Computed values

DFT (r2SCAN) predicts that monoclinic B3 N4 Sc1 (#6) has a cell volume per atom of 8.2 Å³ per atom.
HISS gives ScSbNi2O6 (R3) (remark: not the ground state) a cell volume per atom of 10.7 Å³ per atom.
DFT-PBEsol predicts that orthorhombic Mg1 Ni1 O2 (#47) has a cell volume per atom of 9.0 Å³ per atom.
vdW-DF-cx gives ZrTi5N6 (P4/mmm) a cell volume per atom of 9.9 Å³ per atom.